Computed values

Formula, Space group, Case, observed, Theory, ΔEf [eV per atom]
Al1 C1 S1 Sc1, "P63mc, no. 186", -, -, r²SCAN+rVV10, -1.1
PbFCl-type calcium fluorobromide, "P4/nmm, no. 129", -, -, DFT-r2SCAN, -3.3
RuAsSe, P21/c, -, -, r²SCAN+rVV10, -0.5
indium oxyhydroxide, "Pmn21, no. 31", -, -, DFT-r2SCAN, -1.6
alpha-pentatantalum trisilicide, -, -, "formation enthalpy = -76 kcal/mol, or -0.412 eV/atom (298 K)", r²SCAN+rVV10, -0.7
rock-salt CsBr, Fm-3m, -, CsBr (Pm-3m): formation enthalpy = -405.8 kJ/mol (298 K), r²SCAN+rVV10, -2.0
Ba1 La2 O5 Zn1, "I4/mcm, no. 140", -, -, DFT-r2SCAN, -3.1
Hf8Ni9Sn8O, Imm2, no spin, -, DFT-r2SCAN, -0.6